Calculated properties

Formula & Space group & System & Method & Remark & Result \\
\hline
Au$_2$ZnSnS$_4$ & P$\bar{4}$2c, #112 & - & hybrid DFT (HSE06) & - & computed E$_{gap}$ 0.44 eV \\
KCO$_2$H & Cmcm, #63 & -1% biaxial strain in the (100) plane & optPBE-vdW & - & volume 13.9 Å³ per atom \\
Pb₂HgSnTe₄ & No. 160 & - & DFT (r2SCAN) & - & heat of formation -0.31 eV/atom \\
La$_2$AlGaO$_6$ & R$\bar{3}$, #148 & - & DFT (r2SCAN) & doubtful & hole effective mass m$_h$* harmonically averaged over directions 1.635 mₑ \\
Nb10Mo & C2/m & at 2 GPa & hybrid DFT (HSE06) & - & computed E$_{gap}$ 0.00 eV \\
Mo2V2C3 & R3m & - & PET-OMAD-S (machine-learned potential) & - & lowest ω$_{opt}$(Γ) (< 0 if imaginary) 97.46 cm-1 \\
Xe & Im$\bar{3}$m, #229 & - & DFT (r2SCAN) & - & m$_e$* 0.46 mₑ \\
In2Ga4SeS5 & Cm & +1.8% shear strain between [010] and [100] & r2SCAN+D3(BJ) & - & hole effective mass m$_h$* harmonically averaged over directions 0.402 mₑ; E(ε) − E(0) 0.411 meV per atom; τ$_{shear}$ 0.306 GPa \\